Computed values

According to r²SCAN, Mg2ZrN2 in P-3m1 has a density of states within about 0.2 eV of the Fermi level of 0.230 states/eV per atom.

At the GGA-PBEsol level, monoclinic CaAuInGa in C2/m, monoclinic shows a density of states within about 0.2 eV of the Fermi level of 0.315 states/eV per atom, a shear modulus (Hill average) of 39.38 GPa, a Young's modulus (Hill average) of 99.39 GPa, a Poisson's ratio (Hill average) of 0.262, a longitudinal speed of sound in a polycrystal of 3.836 km/s and a transverse speed of sound in a polycrystal of 2.179 km/s.

At the rev-vdW-DF2 level, RuRh2Al4 in Cmmm shows a density of states within about 0.2 eV of the Fermi level of 0.391 states/eV per atom.

According to r²SCAN, tetragonal Ca2ZnAuN in P4/mmm, tetragonal has a density of states within about 0.2 eV of the Fermi level of 0.503 states/eV per atom, a Drude plasma energy (mean over directions) of 4.976 eV, a Drude plasma energy (in the basal plane) of 4.664 eV, a Drude plasma energy (along c) of 5.548 eV, a resistivity times mean free path, ρλ (mean over directions) of 12.29 10⁻¹⁶ Ω m² and a resistivity times mean free path, ρλ (in the basal plane) of 13.75 10⁻¹⁶ Ω m².

According to optB86b-vdW, rhombohedral LaNiCu2 in R-3m, rhombohedral (on the lattice of SrNiCu2) has a density of states within about 0.2 eV of the Fermi level of 0.922 states/eV per atom and a mean Fermi velocity of 2.550 10⁵ m/s.

At the AM05 level, trigonal MgAu2ZnIn in P3m1, trigonal shows a density of states within about 0.2 eV of the Fermi level of 0.259 states/eV per atom.

According to HSE, cubic Sc6Ga2C in Fm-3m, cubic (on the lattice of Sc6Ga2O) (remark: doubtful: the average over energy may be far from the value at the Fermi level itself, and can even change the other way) has a density of states within about 0.2 eV of the Fermi level of 0.612 states/eV per atom.

According to HSE, TiHf2NbC2 in Pm has a density of states within about 0.2 eV of the Fermi level of 0.447 states/eV per atom.

At the optB88-vdW level, trigonal Hf2TiTe6 in P-3m1, trigonal (-1% biaxial strain in the (0001) plane) shows a density of states within about 0.2 eV of the Fermi level of 0.381 states/eV per atom.

At the LDA (VWN) level, tetragonal RuNiAgAl2 in I4mm, tetragonal (+2.25% biaxial strain in the (001) plane) shows a density of states within about 0.2 eV of the Fermi level of 0.414 states/eV per atom.

According to DFT-LDA, rhombohedral hafnium(IV) telluride in R-3m, rhombohedral has a density of states within about 0.2 eV of the Fermi level of 0.276 states/eV per atom.

According to HSEsol, kappa-Co3AlC in Pm-3m has a density of states within about 0.2 eV of the Fermi level of 0.201 states/eV per atom.

According to HISS, tetragonal Cd4SnSe5 in I4/mmm, tetragonal (-1% uniaxial strain along [110]) has a density of states within about 0.2 eV of the Fermi level of 0.078 states/eV per atom, an energy relative to the unstrained cell of 0.820 meV/atom and a uniaxial stress, positive in tension of -1.113 GPa.

At the rev-vdW-DF2 level, trigonal Zr2SSeTe2 in P3m1, trigonal (+1% uniaxial strain along [11-20], other dimensions held) shows a density of states within about 0.2 eV of the Fermi level of 0.234 states/eV per atom, an energy relative to the unstrained cell of 0.667 meV/atom and a uniaxial stress, positive in tension of 0.885 GPa.

At the r²SCAN level, cubic niobium(II) oxide in Pm-3m, cubic (-1% uniaxial strain along [111]) shows a density of states within about 0.2 eV of the Fermi level of 0.333 states/eV per atom, a Drude plasma energy (mean over directions) of 5.376 eV, a Drude plasma energy (in the basal plane) of 5.342 eV, a Drude plasma energy (along c) of 5.444 eV, a resistivity times mean free path, ρλ (mean over directions) of 11.12 10⁻¹⁶ Ω m² and a resistivity times mean free path, ρλ (in the basal plane) of 11.23 10⁻¹⁶ Ω m².

According to r2SCAN+rVV10, cubic BaCaZnCd in F-43m, cubic (on the lattice of BaCaZnIn) has a density of states within about 0.2 eV of the Fermi level of 0.788 states/eV per atom and a mean Fermi velocity of 4.329 10⁵ m/s.